First-principles data

ScAgNiGa (F-43m) by revTPSS => DOS within ~0.2 eV of EF 0.581 states/eV per atom, average Fermi velocity 4.450 10⁵ m/s
Cu4InAl (C2/m) by MVS => DOS within ~0.2 eV of EF 0.208 states/eV per atom
Ti3CoPt2Si3 (No. 156) by vdW-DF => DOS within ~0.2 eV of EF 0.534 states/eV per atom
ScCu2GeP (I4mm), on the lattice of YCu2GeP by PBEsol+U+SOC => DOS within ~0.2 eV of EF 0.497 states/eV per atom
Hf3S4SeTe (P3m1), +1.6% biaxial strain in the (0001) plane, other dimensions held by DFT-LDA => DOS within ~0.2 eV of EF 0.209 states/eV per atom
ordered Ca0.5Sr0.5VO3 (No. 121), at 4 GPa by r2SCAN meta-GGA => DOS within ~0.2 eV of EF 0.329 states/eV per atom
PdAuCu3 (No. 15), +1.5% shear strain between [010] and [100] by DFT-LDA => DOS within ~0.2 eV of EF 0.301 states/eV per atom
CrAg5P (P4/mmm), on the lattice of CrPd5P by DFT (PBEsol) => DOS within ~0.2 eV of EF 0.456 states/eV per atom, spin polarization ratio near the Fermi energy 19.42 %, highest spin magnetic moment among all atomic sites 3.668 Bohr magnetons, orbital magnetic moment of the most magnetic element -0.025 Bohr magnetons
SrPd2Sn2 (No. 129) by MS2 => DOS within ~0.2 eV of EF 0.480 states/eV per atom
PtPd2Zn6 (No. 12), -0.75% biaxial strain in the (001) plane by DFT (PBEsol) => DOS within ~0.2 eV of EF 0.258 states/eV per atom, total energy per atom referenced to zero strain 0.533 meV per atom, ⟨σ∥⟩ (tension positive) -0.652 GPa
Ru4CuGa5 (No. 123) by r2SCAN+SOC => DOS within ~0.2 eV of EF 0.578 states/eV per atom
TiSnS2Se2 (No. 12), -0.8% biaxial strain in the (100) plane by r2SCAN meta-GGA => DOS within ~0.2 eV of EF 0.167 states/eV per atom
ZrNb3AlN5 (No. 44) by WC => DOS within ~0.2 eV of EF 0.417 states/eV per atom
Mn (No. 194), at 15 GPa by r2SCAN meta-GGA => DOS within ~0.2 eV of EF 1.174 states/eV per atom
VGa2 (No. 180) by HSE12 => DOS within ~0.2 eV of EF 0.332 states/eV per atom
Co4PdCu (P-6) by HSEsol => DOS within ~0.2 eV of EF 0.367 states/eV per atom, spin polarization ratio near the Fermi energy -37.11 %, highest spin magnetic moment among all atomic sites 2.179 Bohr magnetons
PuCo2 (No. 227) by v2-sregTM (remark: doubtful) => DOS within ~0.2 eV of EF 2.171 states/eV per atom, spin polarization ratio near the Fermi energy 78.48 %, highest spin magnetic moment among all atomic sites 5.061 Bohr magnetons
Ti6CuGa2 (No. 189), on the lattice of Sc6CuGa2 by MS1 => DOS within ~0.2 eV of EF 1.466 states/eV per atom
LaRhSi2 (No. 63), -1% uniaxial strain along [010] by DFT (PBEsol) => DOS within ~0.2 eV of EF 0.537 states/eV per atom, total energy per atom referenced to zero strain 0.893 meV per atom, σ (uniaxial, tension positive) -1.527 GPa
CuSb (No. 11), at 8 GPa by HSE06 hybrid DFT => DOS within ~0.2 eV of EF 0.306 states/eV per atom, average Fermi velocity 12.11 10⁵ m/s
Pd5Si (Cmmm) by DFT (PBEsol) => DOS within ~0.2 eV of EF 0.545 states/eV per atom
NbMo6 (No. 166) by r2SCAN meta-GGA => DOS within ~0.2 eV of EF 0.488 states/eV per atom
SnSTe (No. 10) by rVV10 => DOS within ~0.2 eV of EF 0.288 states/eV per atom
MgYCu2 (P63/mmc), at 20 GPa by WC => DOS within ~0.2 eV of EF 0.691 states/eV per atom
Mg2LaSi2 (P4/mmm) by MS2 => DOS within ~0.2 eV of EF 0.320 states/eV per atom
TiSe3 (Cmcm), -1.2% biaxial strain in the (010) plane by vdW-DF2 => DOS within ~0.2 eV of EF 0.129 states/eV per atom
Fe5Co2Pt (No. 160), on the lattice of Fe5Co2Ni by DFT (PBEsol) => DOS within ~0.2 eV of EF 0.985 states/eV per atom, spin polarization ratio near the Fermi energy -40.86 %, highest spin magnetic moment among all atomic sites 2.621 Bohr magnetons
Ta2WAl (No. 123) by DFT-LDA => DOS within ~0.2 eV of EF 0.552 states/eV per atom, average Fermi velocity 3.891 10⁵ m/s, Voigt–Reuss–Hill shear modulus 91.49 GPa, modulus of elasticity (Hill average) 240.8 GPa, elastic stiffness coefficient c11 304.5 GPa, elastic stiffness coefficient c12 189.1 GPa
Co3Pd (No. 187), no spin by DFT-LDA => DOS within ~0.2 eV of EF 3.082 states/eV per atom, average Fermi velocity 1.611 10⁵ m/s
Pt3AgCu4 (Pmm2), -3% uniaxial strain along [010] by BEEF-vdW => DOS within ~0.2 eV of EF 0.465 states/eV per atom
SrYFe2O5 (No. 123) by r2SCAN meta-GGA => DOS within ~0.2 eV of EF 0.225 states/eV per atom, spin polarization ratio near the Fermi energy -59.76 %, highest spin magnetic moment among all atomic sites 3.656 Bohr magnetons
NbV4Co (No. 216) by HSE06 hybrid DFT => DOS within ~0.2 eV of EF 0.546 states/eV per atom, spin polarization ratio near the Fermi energy 28.07 %, highest spin magnetic moment among all atomic sites 2.257 Bohr magnetons